Calculated properties

formula	symmetry	case	theory	density of states N(E) averaged over approximately EF ± 0.4 eV [states/eV per atom]
TaV2W2Si10	I4/mmm	Mo at the W position, 25% Mo doping	HSE06 hybrid DFT	0.228